Crystal  Symmetry  Method  Result
tetragonal GaInPt6  P4/mmm, #123  DFT (r2SCAN)  states at the Fermi level per eV per atom of its element (Pt 5d) 0.87; states at the Fermi level per eV per atom of its element (In 5s) 0.19; states at the Fermi level per eV per atom of its element (In 5p) 0.12; states at the Fermi level per eV per atom of its element (Ga 4s) 0.11; states at the Fermi level per eV per atom of its element (Ga 4p) 0.14
orthorhombic ZnZr3C  Cmmm, #65  DFT (r2SCAN)  states at the Fermi level per eV per atom of its element (Zr 4d) 0.73; states at the Fermi level per eV per atom of its element (Zn 3d) 0.013; states at the Fermi level per eV per atom of its element (C 2p) 0.072